compound  symmetry  system  theory  ΔE_f [eV atom⁻¹]  measured
V₃Cr₂  I4/mmm, no. 139  -  r²SCAN  0.02  -
Ba₂CrN₃  Cmce, no. 64  -  r²SCAN  -1.00  -
CuMg₈Cd₁₆Zn₇Se₃₂  C2, no. 5  -  r2SCAN+rVV10  -0.90  -
Pt₂GeBi₃  Pm, no. 6  -  r²SCAN  -0.26  -
B2 RuSi  -  -  r²SCAN  -0.64  RuSi (phase not stated): formation enthalpy -67 kJ/mol (298 K)
Y₄BiTe₃  I4/mmm, no. 139  -  r2SCAN+rVV10  -1.46  -
GeSe2  P42/nmc  -  HSE06+D3  -0.28  GeSe2 (phase not stated): formation enthalpy -90 kJ/mol (298 K)
LiAlSiO₄  I4̄, no. 82  without spin polarization  r²SCAN  -2.97  LiAlSiO4 (phase not stated): formation enthalpy -2124.2 kJ/mol (298 K)
Sc5Se3  Pnma  -  r2SCAN+rVV10  -1.28  -
Cs₂Te₃  Cmc2₁, no. 36  -  r²SCAN  -0.92  -
BiNb₃O₉  P2₁/m, no. 11  -  r²SCAN  -2.61  -
AgCuHgSnTe₄  I4̄, no. 82  -  r2SCAN+rVV10  -0.16  -